r2SCAN+rVV10 run on NbRu (101) (P4/mmm) on top of niobium arsenide (001) (I41md) (remark: the work of separation and contact potential missed their lab checks) finished: work of separation = 2.84 J m-2, work function difference (NbRu minus NbAs) = 0.04 eV